[RPBE on r²SCAN+rVV10 geometries] shorted capacitor of polar (Pca21) Hf0.5Zr0.5O2 (001) on Ti-ended TiN(111) and under Ta-ended TaN(111), 8 cation planes thick, ordered alloy, rock-salt TiN and rock-salt TaN strained to fit the film, abrupt single-domain model, polarization counted from cubic fluorite, at the bottom electrode (remark: the same calculation in r2SCAN+rVV10 missed its lab check; an electrode reconstructed; includes any change in the interface's bonding): ferroelectric modulation of the electron barrier height (polarisation away from minus towards the electrode) = 0.59 eV
[LAK on r²SCAN geometries] non-crystalline In-Zn oxide of metal composition In:Zn = 1:5, Zn atom (bonded to 4 O at 1.91 to 2.04 Å) (the higher in coupling of 2 such), defect-free quenched configuration #3 (remark: such values missed their lab check; a learned potential made the glass): ⁶⁷Zn quadrupole coupling constant (C_Q) = 23.9 MHz
[RPBE//r²SCAN+rVV10] HfOF2 (amorphous), reaction HfI2* + F* + HI(g) → HfI3* + HF(g) at a top Hf atom (originally bonded to 6 F), in-plane supercell area: 1.39 nm2 (remark: not checked against measurements; a state may be metastable; one site of one small amorphous model): reaction energy of the ligand's uptake = 0.33 eV
[PBE0-D3(BJ)/SMD//B3LYP-D4 with no outer waters] aqueous conversion of [Zr(C3H2O4)(OH)(H2O)4]⁺ (distorted pentagonal bipyramidal, singlet, ligand bound by 2 carboxyl O) to [Zr(C3H2O4)(OH)(H2O)3]⁺ (octahedral, singlet, ligand bound by 2 carboxyl O), balanced by liquid water; ligand, in any protonation state: malonate (remark: not checked against measurements): standard Gibbs energy change (ΔG°, 25 °C) = 5.3 kJ/mol
[HISS] interstitial Si near the interface of HfO2/SiO2 on Si(001), 2.2 Å into the amorphous SiO2 from interface 2, the first interface of SiO2 with HfO2, bonded to 4 O at charge +2, bonded to 2 O at charge 0, Fermi level at the VBM of Si, against Si (remark: one site in one model; its depth differs with its charge; not checked against measurements): formation energy for a defect charge of +1 = 1.75 eV
[rev-vdW-DF2] otherwise hydrogen-terminated Si(110) surface, band of the Ge-Si stretch of SiH bonded to two Cl and Ge (one mode per cell) at the reacting site after the step SiHCl3(g) → SiHCl2* + Cl* (at two bonded surface atoms (bare Ge and bare Ge)), slab model with a cell area of 1.3 nm² (remark: the product may have lower forms): avg. bond length (stretching bonds) = 2.420 Å
[transition-state theory on r²SCAN+rVV10 with PBEsol's prefactor] lone Co adatom on Ta(110) with Co substituting for one in four surface-layer atoms (remark: not checked against measurements; it's partly embedded in the top layer; functionals disagree on its spin; the slab's magnetism may be an artefact; the added element's arrangement is assumed): per-path rate constant for hopping in the lowest-barrier direction at 25 °C = 0.00019 s⁻¹, per-path rate constant for hopping in the lowest-barrier direction at 100 °C = 0.38 s⁻¹, per-path rate constant for hopping in the lowest-barrier direction at 250 °C = 2300 s⁻¹, per-path rate constant for hopping in the lowest-barrier direction at 400 °C = 280000 s⁻¹
[HISS] AlN, K on the Al site (K_Al), M_tot = 0 μ_B at q = 0, M_tot = 1 μ_B at q = -1 (remark: the spin is unsure; may be a broken-symmetry spin state; this method missed its lab check): transition level ε(0/-) measured from the VBM = 2.16 eV, transition level ε(0/-) measured down from the CBM = 4.46 eV
[DD-PBE0 on HSE06 geometries] ordered Hf0.5Zr0.5O2 (Pc), W on the Hf site neighboring Mg on the Hf site (W_Hf–Mg_Hf), polar orthorhombic phase, Hf and Zr in alternate (001) planes, charge +1, spin 1/2, about C1 symmetry, nucleus: Hf with 7 O at 2.02 to 2.28 Å, 2.28 Å from the atom with the most spin (remark: the isotropic part lacks core polarization): A_iso(¹⁷⁷Hf) = -14.4 MHz, ¹⁷⁷Hf anisotropic hyperfine parameter b (A∥ = a + 2b) = -0.82 MHz
[r2SCAN meta-GGA] N_O defect near the Al2O3-on-Al0.25Ga0.75N(0001) interface, 2.9 Å into the amorphous Al2O3 from interface 2, the N face, (000-1), of Al0.25Ga0.75N against Al2O3, at a site bonded to 3 Al, Fermi level at the VBM of Al0.25Ga0.75N, against N2 molecules and O2 molecules (remark: one site in one model; includes a wider rearrangement of the stack; not converged with the cell's size; not checked against measurements): formation energy for a defect charge of +3 = 5.07 eV
[HSE06 on r²SCAN geometries] GaAs (F-43m), B substituting for Ga at the Ga-core 60° perfect dislocation, Burgers vector 1/2⟨110⟩, line along ⟨110⟩, glide plane (111), core structure: glide set, with a 5/7 ring and a single period, one defect per 16.0 Å of line (remark: the same calculation in r2SCAN missed its lab check in Si): dislocation binding energy for a Fermi level 0.17 eV above the valence band maximum, positive if attractive = 0.78 eV, dislocation binding energy for a Fermi level 1.08 eV above the valence band maximum, positive if attractive = 0.78 eV
[RPBE at r²SCAN's lattice] wurtzite BeO (P63mc), H interstitial neighboring the O vacancy (H_i–V_O), charge -1, Cs symmetry, local vibrational mode: the 3rd highest of 3: harmonic vibrational frequency = 1473 cm⁻¹
[DFT (PBEsol)] a-SiO2 with 4.1 surface OH sites per nm², band of the Si-O stretch of OH bonded to Si (mixed with the motion of the slab's own bonds; the 3rd highest in wavenumber of 3 such; one mode per cell) at the reacting site after the step O-H* + HfCl4 → O-HfCl3* + HCl, slab model with a cell area of 1.5 nm² (remark: not checked against measurements; one small patch, and a learned potential made the glass; the product may have lower forms): surface-normal component of the infrared intensity per cell = 2.0 km/mol
[TASK] Zn_Al defect near the interface between amorphous Al2O3 and the amorphous InGaZn4O7 beneath it, site in the amorphous Al2O3 film, 1.9 Å off interface 2, CN = 5 (O) (remark: one site in one model; shallow levels aren't counted): stable charge q between the valence and conduction band edges of a-InGaZn4O7 = -1 e
[r²SCAN with HSE06 band edges + a polaron self-interaction correction] MgZn3Se4 (P-43m), Li on Zn's site, an ordered alloy, in the growth that favours it most, with chemical potentials relative to the elements of -2.13 eV for Li and -1.67 eV for Zn (remark: not checked against measurements): defect formation energy at the valence band maximum (q = 0) = 1.02 eV
[HSE06 on r²SCAN geometries] amorphous Ga2O3, Ga atom (bonded to 5 O; 3.65 Å from the defect) at an O vacancy holding two H (charge 0; as two H on metals; the missing O was bonded to 3 Ga; nearest metals Ga at 1.8 Å, Ga at 1.9 Å, Ga at 2.0 Å, Ga at 2.8 Å and Ga at 3.2 Å) (remark: such values missed their lab check; a learned potential made the glass; the sign means little, as η is near 1): ⁷¹Ga C_Q = 18.7 MHz